Simulation summary

DFT-r2SCAN run on ordered BaSe₀.₂₅Te₀.₇₅ (Cmmm) finished: elastic Debye temperature = 185.5 K
DFT-HSE06 run on In3Ga2As2Sb3 (R3m), (11-20) surface, 4.4 Å film finished: calculated smallest direct gap = 2.058 eV
PET-MAD-S 1.6 (machine-learned potential) run on Au₈Pd (I4/mmm) finished: energy of formation = 0.0 eV per atom
DFT (LDA) run on Ta₃KRb₂O₉ (P3m1) (remark: doubtful) finished: hole mass (harmonic mean over directions) = 1.393 m_e
DFT-PBEsol run on TaHfCN (P3m1) finished: volume = 11 Å³ per atom
DFT-HSE06 run on monoclinic Ag₂CO₃, Sn-for-Ag substitution, site fraction 1/12 (remark: doubtful: it relaxed to a cell whose proportions differ from the given one's by over 8%) finished: substitution energy = -0.1 eV
DFT-r2SCAN run on tetragonal AlPt₃ (P4/mbm), vanadium-for-Pt substitution (site 1 of 3), site fraction 1/24 (remark: doubtful: the cell's symmetry or starting geometry may have kept it from a lower structure) finished: substitution energy = 0.0 eV
DFT-PBEsol run on Nb₂Ti (1 1 0) surface (I4/mmm), thickness t = 11.5 Å finished: density of states within about 0.2 eV of the Fermi level = 1.640 states/eV per atom
DFT-r2SCAN run on HfSTe (P3m1), sheet, 3 ML finished: ionization potential = 4.8 eV
DFT-PBEsol run on V₂Sc (I4/mmm) finished: lowest optical phonon at the zone centre (negative if imaginary) = 151.8 cm⁻¹
HISS run on CaYAuGe (F-43m), Al substituting for Ge, 1 in 8 finished: density of states within about 0.4 eV of the Fermi level = 0.230 states/eV per atom
DFT-PBEsol run on VMgN₂ (R3̄m) finished: energy of formation = -1.1 eV per atom
HISS run on NiCaSb₂ (1 0 0) surface (P4/nmm), thickness t = 10.8 Å finished: work function = 4.3 eV
DFT-r2SCAN run on Mo₃B₂ (P4/mbm), Mg-for-Mo substitution (6-fold site), x_Mg = 8.33% finished: lattice constant a = 6.010 Å, lattice constant c = 3.166 Å, mean distance from the doped site to its 6 nearest neighbours = 2.413 Å, change in volume per atom = 0.254 %
DFT-PBEsol run on In3Al2AsSb4 (C2), Bi substituting for Sb (site 3 of 4), 1 in 12 finished: substitution energy = 0.5 eV
rMS-RPBEl run on ScFeSi (P4/nmm), (100) surface, 5.8 Å film finished: density of states within about 0.2 eV of the Fermi level = 0.957 states/eV per atom